DFT results

Q: What does GGA-PBEsol give for wurtzite InN (P6<sub>3</sub>mc)?
A: The incompressibility is 136 GPa.
When InN (P63mc) is measured, the bulk modulus is 140 GPa (wurtzite, X-ray).